According to MACE-MPA-0 (machine-learned potential), WTaNbRu3 (P4mm, tetragonal) has a lowest optical phonon at the zone centre (negative if imaginary) of 50.95 cm⁻¹. At the rigid-ion Morse (force field) level, BaSr3O4 (Pm-3m, cubic) (-2% biaxial strain in the (001) plane) shows a lowest optical phonon at the zone centre (negative if imaginary) of 71.98 cm⁻¹. At the PET-MAD-S 1.6 (machine-learned potential) level, Nb3W5 (Im-3m, cubic) shows a lowest optical phonon at the zone centre (negative if imaginary) of 116.2 cm⁻¹. At the r²SCAN level, PbCdSn2Se4 (C2/m, monoclinic) shows a lowest optical phonon at the zone centre (negative if imaginary) of 23.10 cm⁻¹. According to GGA-PBEsol, MgLuScIn (F-43m) has a lowest optical phonon at the zone centre (negative if imaginary) of 123.5 cm⁻¹, an electron-phonon coupling constant λ of 0.187 and an electrons' mean free path at 300 K of 7.737 nm. At the GGA-PBEsol level, La2AuO2 (I4/mmm, tetragonal) shows a lowest optical phonon at the zone centre (negative if imaginary) of 47.53 cm⁻¹, a resistivity from phonons at 300 K (in the basal plane) of 16.83 μΩ cm, a resistivity from phonons at 300 K (along c) of 327.2 μΩ cm, an electron-phonon coupling constant λ of 0.238 and an electrons' mean free path at 300 K of 10.74 nm. According to GGA-PBEsol, SrPt3Ga2 (P6/mmm, hexagonal) has a lowest optical phonon at the zone centre (negative if imaginary) of 48.69 cm⁻¹. According to Stillinger-Weber (force field), Cd2HgS2Te (Imm2, orthorhombic) (+1.5% biaxial strain in the (010) plane) has a lowest optical phonon at the zone centre (negative if imaginary) of 67.72 cm⁻¹. According to PET-MAD-S 1.6+D3(BJ) (machine-learned potential), AgAlSiO4 (I-4) has a lowest optical phonon at the zone centre (negative if imaginary) of 74.21 cm⁻¹, a mean lattice thermal conductivity at 300 K of 3.376 W/(m K), a lattice thermal conductivity across the c axis at 300 K of 3.621 W/(m K), a lattice thermal conductivity along the c axis at 300 K of 2.886 W/(m K) and a mean lattice thermal conductivity at 300 K with a single isotope of each element of 3.383 W/(m K). At the PBEsol+D3 level, K2NaAuO (P4/mmm, tetragonal) shows a lowest optical phonon at the zone centre (negative if imaginary) of 46.19 cm⁻¹. According to rVV10, galena (PbS) (Fm-3m, cubic) (-1.5% uniaxial strain along [110]) has a lowest optical phonon at the zone centre (negative if imaginary) of 59.60 cm⁻¹. At the HSE level, Mg2Rh3In (Cmmm, orthorhombic) (-0.75% uniaxial strain along [100]) shows a lowest optical phonon at the zone centre (negative if imaginary) of 92.47 cm⁻¹. At the GGA-PBEsol level, NbW2S4 (C2/m, monoclinic) shows a lowest optical phonon at the zone centre (negative if imaginary) of 134.2 cm⁻¹. At the PET-OMAD-S (machine-learned potential) level, Ta3Nb4 (I4/mmm) (-0.8% biaxial strain in the (001) plane) shows a lowest optical phonon at the zone centre (negative if imaginary) of 38.31 cm⁻¹. At the HSE level, Ti3NiN (Cmcm, orthorhombic) (on the lattice of Zr3NiN) shows a lowest optical phonon at the zone centre (negative if imaginary) of 73.86 cm⁻¹. According to HSE, VWB4 (Immm) has a lowest optical phonon at the zone centre (negative if imaginary) of -95.04 cm⁻¹. At the HSE level, ScRuGa (Cmcm, orthorhombic) shows a lowest optical phonon at the zone centre (negative if imaginary) of 126.5 cm⁻¹. At the HSE03 level, NiSn (P6/mmm, hexagonal) shows a lowest optical phonon at the zone centre (negative if imaginary) of 83.46 cm⁻¹. At the HSE level, Pd5In (P-62m, hexagonal) shows a lowest optical phonon at the zone centre (negative if imaginary) of 80.55 cm⁻¹. According to r²SCAN, Au5Ag (Cmmm) (+0.5% uniaxial strain along [010]) has a lowest optical phonon at the zone centre (negative if imaginary) of 58.48 cm⁻¹. At the GGA-PBEsol level, GeSe2 (Pa-3, cubic) shows a lowest optical phonon at the zone centre (negative if imaginary) of 24.16 cm⁻¹. At the PET-OMat-S (machine-learned potential) level, SrCaCo4Ge4 (Cmmm, orthorhombic) shows a lowest optical phonon at the zone centre (negative if imaginary) of 91.76 cm⁻¹. According to GGA-PBEsol, Ba4SeS2Te (Pmmm, orthorhombic) (+1% uniaxial strain along [001]) has a lowest optical phonon at the zone centre (negative if imaginary) of 39.28 cm⁻¹, a mean electronic relative permittivity of 5.469 and a long-wavelength refractive index (mean over directions) of 2.339. At the MACE-MPA-0 (machine-learned potential) level, Mo6RuNi (Pm-3, cubic) shows a lowest optical phonon at the zone centre (negative if imaginary) of 68.55 cm⁻¹. At the SevenNet-0 (machine-learned potential) level, Mg3BN3 (P4/mmm, tetragonal) shows a lowest optical phonon at the zone centre (negative if imaginary) of 130.1 cm⁻¹. At the r2SCAN+D3(BJ)-ATM level, BeCd2S3 (P-3m1) shows a lowest optical phonon at the zone centre (negative if imaginary) of -233.2 cm⁻¹, a mean electronic relative permittivity of 8.093 and a long-wavelength refractive index (mean over directions) of 2.845. At the r²SCAN level, InGa3P3Sb (R3m) (+1% biaxial strain in the (0001) plane, other dimensions held) shows a lowest optical phonon at the zone centre (negative if imaginary) of 46.14 cm⁻¹. According to PET-MAD-S 1.6 (machine-learned potential), Ti5MoSi2 (P-4m2, tetragonal) has a lowest optical phonon at the zone centre (negative if imaginary) of 157.2 cm⁻¹. At the HSE level, BeZnCdTe3 (Cc) shows a lowest optical phonon at the zone centre (negative if imaginary) of 43.20 cm⁻¹. At the PET-MAD-S 1.6+D3(BJ) (machine-learned potential) level, Ag4HF3 (Pm-3m, cubic) shows a lowest optical phonon at the zone centre (negative if imaginary) of -209.4 cm⁻¹. At the GFN1-xTB (tight binding) level, PtS (P42/m, tetragonal) (+1.5% biaxial strain in the (001) plane) shows a lowest optical phonon at the zone centre (negative if imaginary) of 64.76 cm⁻¹. According to MACE-MPA-0 (machine-learned potential), Pt2Mo-type VNi2 (Immm, orthorhombic) (-0.8% biaxial strain in the (010) plane) has a lowest optical phonon at the zone centre (negative if imaginary) of 147.4 cm⁻¹.